r²SCAN+rVV10, from the optical spectrum predicts that Ba2SnSbO6 [Fm-3m] has a plasma energy of the free electrons of 3.67 eV.

r²SCAN, from the optical spectrum gives Al2WN3 [P3m1] a plasma energy of the free electrons of 1.83 eV.

r²SCAN, from the optical spectrum gives Sr2CaGa8 [Immm] (wavelength: 633, thickness: 10) a plasma energy of the free electrons of 3.93 eV.

r²SCAN+rVV10, from the optical spectrum predicts that Sr3Ag8TiNb3O13 [P4/nmm] has a plasma energy of the free electrons of 3.89 eV.

PBEsol, from the optical spectrum gives CdIn [I4₁md, no. 109] (wavelength: 633, thickness: 10) a plasma energy of the free electrons of 8.16 eV.

r²SCAN, from the optical spectrum predicts that C₂Cl₂Zr₃ [P3̄m1, no. 164] has a plasma energy of the free electrons of 2.91 eV.

r²SCAN+rVV10, from the optical spectrum predicts that Bi₃BrSr₄ [Pm3̄m, no. 221] has a plasma energy of the free electrons of 2.59 eV.

r²SCAN, from the optical spectrum predicts that CaH₆Ni₂Sr [P4/nmm, no. 129] has a plasma energy of the free electrons of 4.08 eV.

r²SCAN+rVV10, from the optical spectrum predicts that C₁₃Si₃ [P2, no. 3] has a plasma energy of the free electrons of 2.20 eV.

r²SCAN, from the optical spectrum gives Hg₂Mg [P4/nmm, no. 129] a plasma energy of the free electrons of 6.75 eV.

r²SCAN, from the optical spectrum gives TiTa3N4 [Pm-3m] a plasma energy of the free electrons of 10.35 eV.

r²SCAN, from the optical spectrum predicts that MgN₁₆Sc₆Ti₈Zn [Pmm2, no. 25] has a plasma energy of the free electrons of 4.09 eV.

r²SCAN, from the optical spectrum gives B1 ScSe a plasma energy of the free electrons of 6.01 eV.

r²SCAN, from the optical spectrum gives Cu3ZnS3Cl [R3m] a plasma energy of the free electrons of 3.21 eV.

r²SCAN+rVV10, from the optical spectrum gives GeSe₂TeTh₄ [P4/mmm, no. 123] a plasma energy of the free electrons of 4.53 eV.

r²SCAN, from the optical spectrum gives Cl₂Hf₂NO [R3m, no. 160] a plasma energy of the free electrons of 2.27 eV.